Simulation summary

When KRuP (P4/nmm) is calculated with GGA-PBEsol, the electrical resistivity anisotropy ratio (max/min) is 2.95, the smallest principal value of the phonon-limited resistivity tensor at 300 K is 20.07 μΩ-cm, the 300 K nanowire resistivity for a square cross section 8 nm on a side is 44.1 μΩ-cm, the Drude relaxation time at 300 K is 30.4 fs, the PBEsol plasma energy is 2.50 eV and the resistivity due to phonon scattering at 77 K, calculated with Ziman's formula is 3.23 μΩ-cm.
When Ca1 Cd1 O6 Sn2 (Imm2) is calculated with a calculation of effective masses (r2SCAN on HSE06's structure, without spin-orbit coupling), the avg. m_h* is 2.75 mₑ, the conduction-band density of states effective mass is 0.27 mₑ, the minimum directional electron effective mass is 0.26 mₑ, the heaviest principal electron mass is 0.30 mₑ, the splitting between the lowest and next conduction bands at the conduction band minimum is 2.98 eV and the m*_DOS,h is 4.77 mₑ.
When Ba1 H4 Na1 Rh1 (P4/nmm) is calculated with r²SCAN, the magnetization M is 0.00 μB/atom.
When Bi2 Cl1 I1 (C2/m) (temperature: 600, bands: hse06) is calculated with Boltzmann transport with scattering in proportion to the density of states (r2SCAN's bands fitted to HSE06's, with spin-orbit coupling), the S (undoped, T = 600 K, τ⁻¹ ∝ DOS) is -58 μV K⁻¹.
We ran r²SCAN on MgTiSb2O6 (R3m) and found that its V/N is 13.3 Å³/atom.
When K1 Te2 Y1 (R-3m) (temperature: 300) is calculated with self-consistent phonons (a learned potential corrected by r2SCAN+rVV10, on DFT's structure as the potential relaxed it when warm), the lowest static phonon frequency in the supercell at 300 K (SCPH, r2SCAN-corrected potential) is 31 cm-1, the lowest cell-doubling ω_static (SCPH, 300 K, r2SCAN-corrected MLP) is 31 cm-1, the static SCPH frequency of the lowest zone-center optical mode at 300 K using an r2SCAN-corrected MLIP is 91 cm-1, the anharmonicity measure σ at 300 K from SCPH with an r2SCAN+rVV10-corrected potential is 0.22, the SCPH atomic volume at 300 K using an r2SCAN-corrected potential is 35.50 Å³/atom and the SCPH lattice vibrational free energy at 300 K (r2SCAN-corrected machine-learned force field) is -54.3 meV atom⁻¹.
We ran phonons alone in r2SCAN, at 300 K on Ac1 Te1 (Fm-3m) and found that its electron mean free path λ at 300 K (r2SCAN) is 5.1 nm.
When Ge2 Y2 Zn1 (P4/mbm) is calculated with r²SCAN, the calculated bandgap energy is 0.00 eV.
We ran PBEsol, quasi-harmonic to first order on B2 LaMg (Pm-3m) and found that its PBEsol coefficient of linear thermal expansion (CLTE) at 300 K, averaged over the three axes is 13.1 10⁻⁶/K, its mean linear CTE (300–1000 K, PBEsol) is 14.1 10⁻⁶/K and its average Grüneisen parameter at 300 K (PBEsol) is 1.03.
When Ba3H2I3F (P4/nmm) is calculated with r2SCAN+rVV10, the volumetric mass density is 5.28 g/cm3, the ΔE vs. competing phases is 0 meV atom⁻¹ and the cohesive energy E_c is 3.90 eV per atom.
When Au4 Ca1 Li2 (I4/mmm) is calculated with r²SCAN, the formation energy is -0.63 eV per atom.
When As2 Cs2 Li3 Mg1 (P3m1) is calculated with r²SCAN, the ω_max(Γ) without LO-TO splitting is 408 cm-1, the lowest optical phonon frequency is 23 cm-1 and the vibrational frequency of cesium moving in phase with its own copies is 39 cm-1.
We ran anisotropic Eliashberg theory in PBEsol on In2 Lu1 Mg1 (Cmcm) and found that its T_c obtained by solving the anisotropic Eliashberg equations is 0.0 K.
When Cs1 Ge1 In1 Te4 (C2) is calculated with r2SCAN+rVV10, the formation energy is -0.53 eV per atom.
When Hg1 Na1 (Pmma) (wavelength: 800, thickness: 10) is calculated with GGA-PBEsol, the lowest plasma energy ħω_p over all polarisations is 5.66 eV, the intermediate-to-maximum principal plasma frequency ratio is 0.98, the photon-energy span of the optically clear window above the lowest-lying plasmon mode is 0.05 eV, the 800 nm reflectivity is 80 %, the −ε′/ε″ (800 nm) is 1.30 and the L* is 71.
When Ba2 F4 Nb1 O2 (I4/mmm) is calculated with r2SCAN+rVV10, the V/N is 14.8 Å³/atom.